| compound | space group | system | functional | result |
|---|---|---|---|---|
| ZrSnTe4 | Cmc2_1 | isolated sheet, 1-layer-thick film | r²SCAN+D3(BJ) | mean distance to the nearest neighbour 2.829 Å; height between the outermost atoms 7.593 Å; lattice constant a 4.070 Å; lattice constant b 11.43 Å |
| NiHfAs2 | - | (001) film, about 13 Å thick (on the ordered crystal's own axes), with Sb for the outermost As | PBEsol | mean distance to the nearest neighbour 2.476 Å; height between the outermost atoms 12.41 Å; distance from a replaced site to the nearest atom of the rest of the film 2.585 Å |
| BiMnSe3 | P21/m | (010) surface, 5.5 Å film | PBEsol | mean distance to the nearest neighbour 2.494 Å; distance between the film's outermost nuclei 3.942 Å; shortest distance between two atoms 2.309 Å |
| MgZrNi2 | Amm2 | (010) facet, 6.7 Å thick film | r2SCAN | mean distance to the nearest neighbour 2.479 Å; distance between the film's outermost nuclei 5.095 Å; shortest distance between two atoms 2.362 Å |
| Cd3O2Cl2 | P2_1/c | (001) facet, 8.9 Å thick film | HSE06 | mean distance to the nearest neighbour 2.250 Å; distance between the film's outermost nuclei 8.779 Å; shortest distance between two atoms 2.041 Å |
| Ag2WSe4 | I-42m | isolated sheet, 1-layer-thick film | r²SCAN+rVV10 | mean distance to the nearest neighbour 2.437 Å; height between the outermost atoms 2.984 Å; lattice constant a 5.972 Å |
| Mg4HfAg5 | P4/mmm | (110) facet, 9.0 Å thick film | r2SCAN | mean distance to the nearest neighbour 2.824 Å; distance between the film's outermost nuclei 7.139 Å; shortest distance between two atoms 2.779 Å |
| TaCoNiAl | F-43m | (110) surface, 8.3 Å film | r2SCAN | mean distance to the nearest neighbour 2.467 Å; distance between the film's outermost nuclei 6.349 Å; shortest distance between two atoms 2.408 Å |
| Zr2Ge | I4/mcm | (101) facet, 4.2 Å thick film | r2SCAN | mean distance to the nearest neighbour 2.799 Å; distance between the film's outermost nuclei 2.578 Å; shortest distance between two atoms 2.790 Å |
| Y2IrGa3 | P6_3/mmc | (10-10) facet, 4.7 Å thick film | r2SCAN | mean distance to the nearest neighbour 2.768 Å; distance between the film's outermost nuclei 3.610 Å; shortest distance between two atoms 2.590 Å |
| Au4Al3 | I4/mmm | (110) surface, 7.3 Å film | r2SCAN | mean distance to the nearest neighbour 2.605 Å; distance between the film's outermost nuclei 5.136 Å; shortest distance between two atoms 2.560 Å |
| Ti2PtCuAl2 | P-6m2 | (11-20) facet, 4.3 Å thick film | r2SCAN | mean distance to the nearest neighbour 2.666 Å; distance between the film's outermost nuclei 2.765 Å; shortest distance between two atoms 2.637 Å |
| PbSnPo2 | R-3m | (11-20) facet, 6.9 Å thick film | r2SCAN | mean distance to the nearest neighbour 3.201 Å; distance between the film's outermost nuclei 4.523 Å; shortest distance between two atoms 3.163 Å |
| Mo2Cr | P-3m1 | (0001) facet, 7.9 Å thick film | r2SCAN | mean distance to the nearest neighbour 2.493 Å; distance between the film's outermost nuclei 6.566 Å; shortest distance between two atoms 2.437 Å |
| Co3Pt3Ni | R3m | (11-20) facet, 6.6 Å thick film | PBEsol | mean distance to the nearest neighbour 2.433 Å; distance between the film's outermost nuclei 5.361 Å; shortest distance between two atoms 2.277 Å |
| Zn3SSeTe | Imm2 | (100) facet, 4.0 Å thick film | r2SCAN | mean distance to the nearest neighbour 2.345 Å; distance between the film's outermost nuclei 3.856 Å; shortest distance between two atoms 2.239 Å |